Formula, Symmetry, System, Functional, Remark, Result
hexagonal Zr2Fe3Ge, P6_3/mmc, "(10-10) facet, outermost layer 2 Fe, subsurface Zr2Fe", DFT-r2SCAN, -, work function 3.96 eV
tetragonal SrRh2F11, I4/mcm, "(1 0 1) facet, outermost layer F, subsurface F and F, from the bulk band edges", DFT-HSE06, -, valence band maximum below the vacuum level 8.76 eV
cubic PbPo, Fm-3m, "(1 0 0) facet, outermost layer PbPo, subsurface PbPo", r2SCAN+rVV10, -, ESS − EV (filled surface states) 0.10 eV; mean of the two principal surface stresses (tension positive) 0.2 N/m
half-Heusler ScNiSb, -, Sb vacancy (V_Sb), r2SCAN with HSE06 band edges, -, number of singly occupied orbitals in the +1 charge state 0.00; number of singly occupied orbitals in the 0 charge state 1
zinc-blende SiGe, -, "F–Sb defect pair (F_i–Sb_Si), ordered alloy structure", DFT-HSE06, F_i(+1) can rearrange into a lower defect; F_i can rearrange into a lower defect, "binding energy Eb (Fermi energy at the valence band edge, positive if bound) -0.35 eV"
LaV0.25As0.75O4, P2_1/c, random mixed crystal, DFT-HSE06, -, calculated bandgap 5.40 eV
m-HfO2, -, Sr–S defect pair (Sr_Hf–S_O), DFT-HSE06, -, (2+/0) charge transition level above the VBM 2.09 eV; (2+/0) charge transition level below the CBM 3.60 eV; (0/2−) charge transition level above the VBM 2.61 eV; (0/2−) charge transition level below the CBM 3.08 eV
orthorhombic SrCaZnAs2, Cmc2_1, "(0 1 0) facet, outermost layer Sr, subsurface As", r2SCAN+rVV10, -, surface energy 0.98 J/m^2
Ge3TeSe2, P3m1, "N on Se's site, site 1b at 1/3 2/3 0.8, in the growth that favours it most", r2SCAN+rVV10 with HSE06 band edges, -, E_form (EF at midgap) 1.81 eV
Cu2MgSiTeSe3, Cm, Cu vacancy, DFT-HSE06, -, (0/−) charge transition level above the VBM 0.08 eV; (0/−) charge transition level below the CBM 1.70 eV
rhombohedral Rb4CdBr6, R-3c, "(10-11) facet, outermost layer Br, subsurface half a layer of Rb and Rb, from the bulk band edges", DFT-HSE06, -, electron affinity 1.74 eV
trigonal BaSrZn2O2Se2, P3m1, "N-on-Se substitution (N_Se), Wyck. 1b, frac. coords. 1/3 2/3 0.21", r2SCAN with HSE06 band edges, -, (0/−) charge transition level above the VBM 1.06 eV; (0/−) charge transition level below the CBM 2.08 eV